Within RPBE at r2SCAN's lattice, a C–H defect pair (C_O–H_i) in ferroelectric orthorhombic HfO2 (charge -3, at a 4-fold site of O, C1 symmetry, local vibrational mode: the 3rd highest of 4) is found to have a harmonic wavenumber of 1043 cm⁻¹.
Al-terminated θ-CuAl2(001) with an adlayer of C atoms (A = 1.46 nm²) was studied in rev-vdW-DF2 (remark: not checked against measurements; the surface itself rearranges), where its average formation energy per adsorbate at a coverage of 8.2 nm⁻², relative to gas-phase CH4 and H2 equals 1.81 eV and its average formation energy per adsorbate at a coverage of 10.9 nm⁻², relative to gas-phase CH4 and H2 equals 1.87 eV.
Within HSE06 ΔSCF on r2SCAN+rVV10 geometries, a surface In atom (bonded to 3 O and 3 F; 1.5 Å below the surface's top heavy atom) of fluorinated bixbyite In2O3(111) surface (3.4 bridging F/nm²) (remark: its lab check passed, but had no case like this) is found to have a binding energy offset of the indium 3d5/2 photoemission peak from the substrate's own peak of 0.99 eV.
wurtzite AlN:Zn (12.5% of cation sites) with compensating N vacancies (4.17% of N sites) (stress-free, Al42Zn6N46 SQS supercell, one configuration) was studied in r2SCAN+rVV10, where its v_L along c at constant D equals 10.07 km/s.
Within LC-ωPBE-D3(BJ)/SMD//B3LYP-D4, the aqueous cleavage of the Ge-O bond of GeCl2(OH)-OGeH3 (a cluster model of GeO2) by water (3 further explicit waters, in pure water, associative path) (remark: this method missed its lab check) is found to have a Gibbs free energy of association of the separated reactants into the reactant complex at 25 °C of 15.8 kJ/mol, a ΔG of TS1 for Ge-O bond formation at 25 °C with respect to the separate reactants of 32.4 kJ/mol, a ΔG of the first intermediate (adduct) vs. separated reactants at 25 °C of 16.7 kJ/mol, a relative Gibbs energy of TS2 (hydrogen transfer, 25 °C, separated reactants as zero) of 28.9 kJ/mol, a Gibbs free energy change from the separated reactants to the second intermediate, an adduct, at 25 °C of 27.6 kJ/mol and an Int3 adduct free energy vs. free reactants (25 °C) of 20.0 kJ/mol.
Within HSE06 on r2SCAN+rVV10 geometries, the 180° polarization domain wall on (11-20) in wurtzite-structure BeO ((11-20) armchair IDB, ε_xx = ε_yy = +2% with z ∥ c) (remark: not checked against measurements; small changes of the gap are unreliable) is found to have a calculated bandgap (of a single domain, on the supercell's k-mesh) of 9.21 eV, a calculated bandgap (with the walls, on the supercell's k-mesh) of 9.11 eV, a valence band maximum referenced to the monodomain VBM of 0.07 eV and a conduction-band edge shift relative to a single domain of -0.03 eV.
A metal with a share of the trapped electrons at an O vacancy (charge 0) in amorphous In-Ga mixed oxide with a molar In-to-Ga ratio of 1:2 was studied in HSE06 on r2SCAN geometries (remark: such values missed their lab check, which had only other elements; a learned potential made the glass; some sites include a lasting rearrangement of the glass), where its mean absolute nuclear quadrupole coupling constant C_Q of indium-115 across 8 sites where that atom is indium equals 345 MHz, its lowest absolute value of C_Q(¹¹⁵In) across 8 sites occupied by indium equals 111 MHz, its max. absolute ¹¹⁵In QCC (C_Q, 8 In sites) equals 523 MHz, its 1σ spread in the magnitude of C_Q(¹¹⁵In) across 8 In sites equals 134 MHz, its mean magnitude of the ¹¹⁵In quadrupolar coupling constant C_Q over the 3 sites coordinated by 3 O equals 430 MHz and its mean magnitude of the ¹¹⁵In quadrupolar coupling constant C_Q over the 4 sites coordinated by 4 O equals 298 MHz.
Within rev-vdW-DF2, Mo(N(CH3)2)4(NH2) adsorbed on Mo/N-terminated β-Mo2N(001) is found to have a shortest bond between an Mo atom of the adsorbate and an Mo atom of the surface of 2.81 angstrom, a shortest N–Mo bond length between adsorbate and surface of 2.13 angstrom, a longest Mo-N bond length in the adsorbate of 2.54 angstrom and a longest C-N bond length in the adsorbate of 1.48 angstrom.